## AsON (space group #24)
r2SCAN+rVV10 results
volumetric mass density: 4.02 g/cm³
energy relative to competing phases: 488 meV per atom
cohesive energy: 3.82 eV atom⁻¹

## Ni4B3 (space group #14)
r2SCAN results
volumetric mass density: 7.61 g/cm³
energy relative to competing phases: 5 meV per atom
cohesive energy: 5.59 eV atom⁻¹
DOS at EF: 0.39 per eV per atom
lab value: Ni4B3 (phase not stated): density = 7.56 g/cm³ (X-ray)

## Ga7Hf10 (space group #162)
r2SCAN results
volumetric mass density: 11.58 g/cm³
energy relative to competing phases: 58 meV per atom
cohesive energy: 5.44 eV atom⁻¹
DOS at EF: 0.65 per eV per atom

## Au2Ti2BN (space group #164)
r2SCAN results
volumetric mass density: 11.27 g/cm³
energy relative to competing phases: 44 meV per atom
cohesive energy: 5.52 eV atom⁻¹
DOS at EF: 0.35 per eV per atom

## Al4Zn8Ag3TlTe16 (space group #115)
HSEsol results
volumetric mass density: 5.56 g/cm³

## Al2W3Si4 (space group #5)
r2SCAN results
volumetric mass density: 9.54 g/cm³
energy relative to competing phases: -1 meV per atom
cohesive energy: 5.80 eV atom⁻¹
DOS at EF: 0.37 per eV per atom

## TiHf8ScN12 (space group #10)
r2SCAN results
volumetric mass density: 10.33 g/cm³
energy relative to competing phases: 19 meV per atom
cohesive energy: 7.24 eV atom⁻¹
DOS at EF: 0.18 per eV per atom

## Pd6Sc2B (space group #166)
r2SCAN results
volumetric mass density: 9.11 g/cm³
energy relative to competing phases: -20 meV per atom
cohesive energy: 5.12 eV atom⁻¹
DOS at EF: 0.41 per eV per atom

## NiWB (space group #12)
r2SCAN results
volumetric mass density: 13.68 g/cm³
energy relative to competing phases: -3 meV per atom
cohesive energy: 6.66 eV atom⁻¹
DOS at EF: 0.40 per eV per atom

## Zr3ScN4 (space group #221)
PBEsol results
volumetric mass density: 6.69 g/cm³
energy relative to competing phases: 0 meV per atom
DOS at EF: 0.28 per eV per atom

## Pt2Zr3N2 (space group #166)
r2SCAN results
volumetric mass density: 10.89 g/cm³
energy relative to competing phases: 285 meV per atom
cohesive energy: 6.76 eV atom⁻¹
DOS at EF: 0.30 per eV per atom

## Mg10C9N18BrCl (space group #10)
r2SCAN+rVV10 results
volumetric mass density: 2.61 g/cm³
energy relative to competing phases: 21 meV per atom
cohesive energy: 5.39 eV atom⁻¹

## Bi4Y2O8Te (space group #65)
r2SCAN+rVV10 results
volumetric mass density: 7.59 g/cm³
energy relative to competing phases: 7 meV per atom
cohesive energy: 5.04 eV atom⁻¹
DOS at EF: 0.07 per eV per atom

## Hg2Sc3C2 (space group #166), spin-unpolarized
r2SCAN results
volumetric mass density: 7.54 g/cm³
cohesive energy: 4.60 eV atom⁻¹
DOS at EF: 0.286 per eV per atom

## ScIn2GaO6 (space group Pna21)
r2SCAN results
volumetric mass density: 5.88 g/cm³
energy relative to competing phases: 51 meV per atom
cohesive energy: 5.23 eV atom⁻¹

## TaGa4Zn8Sb3N16 (space group #1)
r2SCAN results
volumetric mass density: 6.57 g/cm³
energy relative to competing phases: 26 meV per atom
cohesive energy: 3.87 eV atom⁻¹

## Cd7Hg7GdLiTe8Se8 (space group #1)
HSEsol results
volumetric mass density: 6.71 g/cm³
energy relative to competing phases: 80 meV per atom

## Pb2Zr3C2 (space group #164)
r2SCAN results
volumetric mass density: 8.91 g/cm³
energy relative to competing phases: 70 meV per atom
cohesive energy: 6.12 eV atom⁻¹
DOS at EF: 0.34 per eV per atom

## In4Ba3O9 (space group #155)
r2SCAN results
volumetric mass density: 6.83 g/cm³
energy relative to competing phases: 18 meV per atom
cohesive energy: 4.82 eV atom⁻¹

## Hg2TeS (space group I-42d)
r2SCAN+rVV10 results
volumetric mass density: 7.80 g/cm³
energy relative to competing phases: 35 meV per atom
cohesive energy: 1.93 eV atom⁻¹
DOS at EF: 0.00 per eV per atom

## Ga4ZnBeIr6 (space group #99)
r2SCAN results
volumetric mass density: 15.70 g/cm³
energy relative to competing phases: 6 meV per atom
cohesive energy: 5.42 eV atom⁻¹

## Cu2HgSnSe3S (space group Cm)
r2SCAN+rVV10 results
volumetric mass density: 6.34 g/cm³
energy relative to competing phases: 17 meV per atom
cohesive energy: 3.29 eV atom⁻¹
DOS at EF: 0.01 per eV per atom

## W7Nb2C8O2 (space group #160)
r2SCAN results
volumetric mass density: 12.89 g/cm³
energy relative to competing phases: 104 meV per atom
cohesive energy: 7.65 eV atom⁻¹
DOS at EF: 0.17 per eV per atom

## In5CuRh6 (space group #12)
PBEsol results
volumetric mass density: 11.13 g/cm³
energy relative to competing phases: -6 meV per atom
DOS at EF: 0.20 per eV per atom

## CsSi (space group #15)
r2SCAN+rVV10 results
volumetric mass density: 3.49 g/cm³
energy relative to competing phases: 11 meV per atom
cohesive energy: 2.98 eV atom⁻¹

## Bi6CuHf6S19Cl5 (space group P21/m)
r2SCAN+rVV10 results
volumetric mass density: 5.97 g/cm³
energy relative to competing phases: 51 meV per atom
cohesive energy: 4.57 eV atom⁻¹

## CdCaRb2F6 (space group #127)
r2SCAN results
volumetric mass density: 4.20 g/cm³
energy relative to competing phases: -2 meV per atom
cohesive energy: 4.21 eV atom⁻¹

## RbH6Si12C12O3I (space group #11)
r2SCAN results
volumetric mass density: 2.84 g/cm³
cohesive energy: 5.59 eV atom⁻¹

## InNaS2 (space group #166)
r2SCAN results
volumetric mass density: 4.01 g/cm³
energy relative to competing phases: -72 meV per atom
cohesive energy: 3.45 eV atom⁻¹

## Ti2TaC2Sb2 (space group R-3m)
r2SCAN results
volumetric mass density: 7.62 g/cm³
energy relative to competing phases: 4 meV per atom
cohesive energy: 6.07 eV atom⁻¹
DOS at EF: 0.49 per eV per atom

## La2Cm4O11 (space group #14)
r2SCAN results
volumetric mass density: 9.52 g/cm³
energy relative to competing phases: 0 meV per atom
cohesive energy: 6.42 eV atom⁻¹
DOS at EF: 0.32 per eV per atom

## Mg3In4 (space group Cmmm)
r2SCAN+rVV10 results
volumetric mass density: 5.51 g/cm³
energy relative to competing phases: -3 meV per atom
cohesive energy: 2.41 eV atom⁻¹
DOS at EF: 0.35 per eV per atom